antipolar orthorhombic (Pbca) Hf0.75Zr0.25O2 with Ge on 6.25% of the cation sites, stress-free, one quasi-random Hf23Zr7Ge2O64 cell by r2SCAN+rVV10 -> effective coordination of Ge atoms 5.7, mean interatomic distance from Ge to its bonded neighbors 1.946 Å, effective coordination of Hf atoms 6.8, mean interatomic distance from Hf to its bonded neighbors 2.131 Å, effective coordination of Zr atoms 6.8, mean interatomic distance from Zr to its bonded neighbors 2.145 Å